Simulation summary

With optB88-vdW//r2SCAN+rVV10, we obtain for the reaction MoOCl4 → MoOCl4* (with its Mo=O added across a bond of the surface's Si, which opens) on (101) surface of α-cristobalite SiO2 at a coverage of 4.9 OCH3 nm⁻² (supercell area of 1.63 nm²) (remark: r2SCAN+rVV10 missed its lab check on barriers) a transition-state energy relative to the adsorbed state of 2.92 eV and a transition-state energy relative to the separated reactants of 2.14 eV.

Calculations on the reaction C2H5S* → C2H5* + S* at a full inhibitor layer of diethyl disulfide (bound by Et2S2 → 2 C2H5S*; 2.6 per nm²) on bare Mo(110) (1.54 nm² cell) with optB88-vdW//r2SCAN+rVV10 (remark: r2SCAN+rVV10 missed its lab check on layers' densities and losses) yield an activation barrier of 0.50 eV.

Calculations on the reaction [CH2O3S]H* + RuO4 → [CH2O3S]ORuO2(OH)* at a full inhibitor layer of methanesulfonic acid (bound by MeSO3H → CH3SO3* + ½ H2; 5.6 per nm²) on pristine (100) surface of TiN (supercell area of 1.78 nm²) with r2SCAN+rVV10 (remark: not checked against measurements; an unconfirmed saddle; its electronic state is in doubt; the adsorbed precursor is ionized, so this holds only at about one per cell) yield a transition-state energy relative to the adsorbed state of 1.64 eV.

With HSE06-D3(BJ)//r2SCAN+rVV10, we obtain for the reaction MoCl5 → MoCl4* + Cl* on monoclinic HfO2(001) after amination to coverages of 3.8 nm⁻² bridging NH2 and 3.8 nm⁻² bridging OH (supercell area of 1.06 nm²) (remark: r2SCAN+rVV10 missed its lab check on barriers; a higher saddle may lie on the way; an unconfirmed saddle; the adsorbed molecule has a nearly broken bond; the saddle may be that of another motion; the slab has a lower form) a transition-state energy relative to the adsorbed state of 0.03 eV.